Task: estimate the r2SCAN molecular dynamics result for one impact of a neutral 25 eV Ar atom on Cl-terminated Si(100)-(2×1) with 6.8 Cl per nm² replaced by F (incident along the normal, on a line that passes 1.31 Å from Si 2.5 Å below the top and 0.63 Å from Si 3.8 Å below the top, slab at 0 K, depths below the host's highest atom, negative above it) (remark: one trajectory, not a mean).
Answer: kinetic energy of the projectile (at 1.2 fs) 25.01 eV, kinetic energy of the projectile (at 7.1 fs) 24.93 eV, kinetic energy of the projectile (at 13 fs) 24.51 eV, kinetic energy of the projectile (at 19 fs) 23.68 eV, kinetic energy of the projectile (at 25 fs) 23.28 eV and kinetic energy of the projectile (at 31.2 fs) 23.21 eV